Simulation summary

β-Si₃N₄ (space group P6₃/m, No. 176), interstitial N, net spin 1 μB at charge 0 and 0 μB at charge -1, in a metastable form at charge 0
functional: DD-r2SCAN + one-dimensional multiphonon theory with HSE06 coupling
remark: from an extrapolated curve; near or past the s-wave limit, so it only shows fast capture; such values missed their lab check badly, and real capture can be far faster
direct multiphonon capture cross-section at 300 K (hole capture at charge -1): 3.5e-15 cm²

α-quartz SiO2 (space group P3221), Mg on Si's site next to interstitial H, net spin 0 μB at charge +1 and 1 μB at charge 0, in a metastable form at charge 0
functional: DD-r2SCAN + one-dimensional multiphonon theory with HSE06 coupling
remark: it has rearranged away from the named sites; a lower electronic state was found; one vibration describes it poorly; from an extrapolated curve; other routes probably dominate; such values missed their lab check badly, and real capture can be far faster
direct multiphonon capture cross-section at 300 K (electron capture at charge +1): 1.6e-16 cm²

monoclinic HfO₂ (space group P2₁/c, No. 14), S replacing O, on the O site with 3 Hf neighbours at a mean 2.08 Å, net spin 1 μB at charge +3 and 0 μB at charge +2
functional: DD-r2SCAN + one-dimensional multiphonon theory with HSE06 coupling
remark: it has rearranged away from the named sites; one charge is never the lowest (negative U); the host also self-traps holes; from an extrapolated curve; the repulsion is overstated; such values missed their lab check badly, and real capture can be far faster
direct multiphonon capture cross-section at 300 K (hole capture at charge +2): 1.6e-22 cm²

Si, substitutional Ge dopant next to H at an interstitial site, net spin 1 μB at charge 0 and 0 μB at charge -1, in a metastable form at charge 0
functional: DD-r2SCAN + one-dimensional multiphonon theory with HSE06 coupling
remark: one charge is never the lowest (negative U); from an extrapolated curve; other routes probably dominate; near or past the s-wave limit, so it only shows fast capture; such values missed their lab check badly, and real capture can be far faster
direct multiphonon capture cross-section at 300 K (hole capture at charge -1): 4.4e-16 cm²

alpha-Al₂O₃ (space group R3̄c, No. 167), Co at an interstitial site, net spin 2 μB at charge +1 and 1 μB at charge 0
functional: HSE06 + one-dimensional multiphonon theory
remark: one charge is never the lowest (negative U); from an extrapolated curve; other routes probably dominate; such values missed their lab check badly, and real capture can be far faster
direct multiphonon capture cross-section at 300 K (electron capture at charge +1): 9.6e-24 cm²
direct multiphonon capture cross-section at 450 K (electron capture at charge +1): 2.1e-22 cm²
direct multiphonon capture coefficient at 300 K (electron capture at charge +1): 1.8e-16 cm³/s
activation energy of the capture cross-section near 300 K (electron capture at charge +1): 0.23 eV

GaN, Tc replacing Ga, net spin 2 μB at charge +2 and 1 μB at charge +1
functional: DD-r2SCAN + one-dimensional multiphonon theory with HSE06 coupling
remark: other routes probably dominate; depends on where the coupling is taken; such values missed their lab check badly, and real capture can be far faster
direct multiphonon capture cross-section at 300 K (electron capture at charge +2): 6.9e-21 cm²

monoclinic ZrO₂, Cr replacing Zr, net spin 0 μB at charge +2 and 1 μB at charge +1
functional: HSE06 + one-dimensional multiphonon theory
remark: the same atoms are lower as another defect; the spin is unsure; a lower electronic state was found; the host also self-traps holes; such values missed their lab check badly, and real capture can be far faster
direct multiphonon capture cross-section at 300 K (hole capture at charge +1): 3.3e-20 cm²
direct multiphonon capture cross-section at 150 K (hole capture at charge +1): 6.8e-22 cm²
direct multiphonon capture cross-section at 450 K (hole capture at charge +1): 2e-19 cm²
direct multiphonon capture coefficient at 300 K (hole capture at charge +1): 2.1e-13 cm³/s
activation energy of the capture cross-section near 300 K (hole capture at charge +1): 0.13 eV

4H-SiC, Fe at an interstitial site, net spin 2 μB at charge 0 and 1 μB at charge -1
functional: HSE06 + one-dimensional multiphonon theory
remark: from an extrapolated curve; such values missed their lab check badly, and real capture can be far faster
direct multiphonon capture cross-section at 300 K (electron capture at charge 0): 7.7e-15 cm²
direct multiphonon capture cross-section at 150 K (electron capture at charge 0): 1.1e-14 cm²
direct multiphonon capture cross-section at 450 K (electron capture at charge 0): 5.8e-15 cm²
direct multiphonon capture coefficient at 300 K (electron capture at charge 0): 1.5e-07 cm³/s
activation energy of the capture cross-section near 300 K (electron capture at charge 0): -0.02 eV

InGaZnO₄ (space group P2/m, No. 10), Mg replacing Zn next to a vacancy on the O sublattice, with its cations ordered, on the O site with 3 In + 1 Zn neighbours at a mean 2.12 Å, net spin 1 μB at charge +1 and 0 μB at charge 0, in a metastable form at charge 0
functional: r2SCAN + one-dimensional multiphonon theory with HSE06 coupling
remark: one charge is never the lowest (negative U); the pair isn't bound at some charges; near or past the s-wave limit, so it only shows fast capture; such values missed their lab check badly, and real capture can be far faster
direct multiphonon capture cross-section at 300 K (electron capture at charge +1): 5.8e-14 cm²

β-Ga₂O₃ (space group C2/m, No. 12), Fe replacing Ga, on the Ga site with 6 O neighbours at a mean 2.00 Å, net spin 5 μB at charge 0 and 4 μB at charge -1
functional: r2SCAN + one-dimensional multiphonon theory with HSE06 coupling
remark: one charge would lose its carrier to a band; this level is far from its measurements; such values missed their lab check badly, and real capture can be far faster
direct multiphonon capture cross-section at 300 K (electron capture at charge 0): 2.8e-20 cm²

zinc-blende SiGe (space group F4̄3m, No. 216), Pd replacing Si, an ordered alloy, net spin 0 μB at charge 0 and 1 μB at charge -1
functional: r2SCAN + one-dimensional multiphonon theory with HSE06 coupling
remark: the same atoms are lower as another defect; the spin is unsure; the carrier changes its orbital on the way; from an extrapolated curve; other routes probably dominate; such values missed their lab check badly, and real capture can be far faster
direct multiphonon capture cross-section at 300 K (hole capture at charge -1): 9.2e-23 cm²

ZnO, N replacing O, net spin 1 μB at charge 0 and 0 μB at charge -1
functional: HSE06 + one-dimensional multiphonon theory
remark: this level is far from its measurements; such values missed their lab check badly, and real capture can be far faster
direct multiphonon capture cross-section at 300 K (electron capture at charge 0): 9.8e-18 cm²
direct multiphonon capture cross-section at 150 K (electron capture at charge 0): 8.4e-18 cm²
direct multiphonon capture cross-section at 450 K (electron capture at charge 0): 1.1e-17 cm²
direct multiphonon capture coefficient at 300 K (electron capture at charge 0): 2.3e-10 cm³/s
activation energy of the capture cross-section near 300 K (electron capture at charge 0): 0.01 eV

AlN, Ge replacing N, net spin 2 μB at charge +3 and 3 μB at charge +2
functional: r2SCAN + one-dimensional multiphonon theory with HSE06 coupling
remark: one charge is never the lowest (negative U); a lower electronic state was found; the repulsion is overstated; such values missed their lab check badly, and real capture can be far faster
direct multiphonon capture cross-section at 300 K (hole capture at charge +2): 3.7e-22 cm²

CuAu-type InGaAs₂, Ir replacing Ga, net spin 0 μB at charge +2 and 1 μB at charge +1
functional: HSE06 + one-dimensional multiphonon theory
remark: such values missed their lab check badly, and real capture can be far faster
direct multiphonon capture cross-section at 300 K (hole capture at charge +1): 1.7e-15 cm²
direct multiphonon capture cross-section at 150 K (hole capture at charge +1): 9e-16 cm²
direct multiphonon capture cross-section at 450 K (hole capture at charge +1): 2e-15 cm²
direct multiphonon capture coefficient at 300 K (hole capture at charge +1): 3e-08 cm³/s
activation energy of the capture cross-section near 300 K (hole capture at charge +1): 0.01 eV

diamond (C), vacancy, net spin 3 μB at charge -1 and 2 μB at charge -2
functional: HSE06 + one-dimensional multiphonon theory
remark: from an extrapolated curve; other routes probably dominate; such values missed their lab check badly, and real capture can be far faster
direct multiphonon capture cross-section at 300 K (electron capture at charge -1): 6.3e-21 cm²
direct multiphonon capture cross-section at 150 K (electron capture at charge -1): 5.8e-22 cm²
direct multiphonon capture cross-section at 450 K (electron capture at charge -1): 2.4e-20 cm²
direct multiphonon capture coefficient at 300 K (electron capture at charge -1): 1.1e-13 cm³/s
activation energy of the capture cross-section near 300 K (electron capture at charge -1): 0.09 eV